DFT results

Formula & System & Method & Remark & ¹⁷O C_Q [MHz] & EFG asymmetry parameter η \\
\hline
melt-quenched amorphous InGaZnO4 (quench rate 3 K/ps) & O atom (bonded to 2 Ga and 1 Zn; 3.73 Å from the defect) at interstitial H (charge -1; as H on metal; nearest metals In at 1.8 Å, Ga at 1.9 Å, Ga at 2.5 Å, Ga at 2.8 Å and In at 3.8 Å) & DFT (r2SCAN) & such values missed their lab check; a learned potential made the glass; usually not the lowest form at this charge; includes a lasting rearrangement of the glass & 3.14 & 0.77 \\